Calculated properties

When DyPdSn (space group Pnma, no. 62) is calculated with r2SCAN, the unscreened Drude plasma energy is 3.82 eV, the smallest principal Drude plasma energy ħω_p is 3.54 eV, the lowest plasmon energy is 13.82 eV, the total solar absorptance of an opaque surface is 50 %, the fraction of daylight transmitted by a 10-nm-thick film is 37 % and the hyperbolic bandwidth is 0.00 eV.

We ran r2SCAN+rVV10 on C9H12N8 (space group P-1) and found that its E$_{hull}$ is 140 meV/atom, its cohesive energy is 4.76 eV per atom and its density ρ is 1.49 g/cc.

We ran r2SCAN on Ba$_{3}$SrPt$_{8}$ (space group R3m, no. 160) and found that its average QTAIM charge of Ba is 1.24 e, its average QTAIM charge of Sr is 1.40 e and its average QTAIM charge of Pt is -0.64 e.

When Zr$_{5}$Sn$_{3}$O (space group P6$_{3}$/mcm, no. 193) is calculated with r2SCAN, the DOS at the Fermi level is 0.55 per eV per atom.

When YCuMgSe3 (space group Cmcm) is calculated with r2SCAN, the c-axis hole mass m$_{h}$,c is 0.40 m0, the hole effective mass along a is 0.99 m0 and the hole effective mass along b is 1.8 m0.

We ran r2SCAN+rVV10 on Tl$_{4}$AtCl$_{3}$ (space group Cmmm, no. 65) and found that its electron effective mass for density of states calculations is 0.54 m0, its effective density of states at the conduction band edge at 300 K is 9.9e+18 cm⁻³, its spacing of the two lowest CBs is 0.12 eV, its hole mass is 0.38 m0, its m*$_{DOS}$,h is 0.41 m0 and its valence band effective density of states N$_{v}$ at 300 K is 6.7e+18 cm⁻³.

When Pd8Bi2As (space group P4/mmm) is calculated with r2SCAN, the average QTAIM charge of Pd is -0.18 e, the average QTAIM charge of Bi is 0.62 e and the average QTAIM charge of As is 0.17 e.

We ran r2SCAN on CaPdAl$_{3}$ (space group I4mm, no. 107) and found that its reflectance at a wavelength of 450 nm is 51 %, its reflectance at a wavelength of 550 nm is 64 %, its reflectance at a wavelength of 633 nm is 70 % and its reflectance at a wavelength of 650 nm is 70 %.

When YbCuAl (space group P-62m, no. 189) is calculated with r2SCAN, the occupation n_5d per Yb atom is 2.1, the band center ε_5d − E$_{F}$ of occupied Yb states is -2.72 eV, the occupation n_4f per Yb atom is 13.7, the band center ε_4f − E$_{F}$ of occupied Yb states is -0.35 eV, the occupation n_3d per Cu atom is 9.7 and the band center ε_3d − E$_{F}$ of occupied Cu states is -3.42 eV.

We ran r2SCAN+rVV10 on Cs$_{3}$SrGe$_{2}$Cl$_{9}$ (space group P-3m1, no. 164) and found that its occupation n_5p per Cs atom is 6.0, its occupied Cs 5p band center relative to the valence band maximum is -7.95 eV, its occupation n_4s per Ge atom is 1.9, its occupied Ge 4s band center relative to the valence band maximum is -6.22 eV, its occupation n_4p per Ge atom is 1.5 and its occupation n_3p per Cl atom is 5.6.

We ran HSE06 on AgFe2Br6Cl2 (space group P-1) and found that its calculated smallest valence-to-conduction band separation at the same k-point is 1.10 eV.

We ran r2SCAN on Ni₄NdB (space group P6/mmm) and found that its formation energy per atom is -0.40 eV per atom.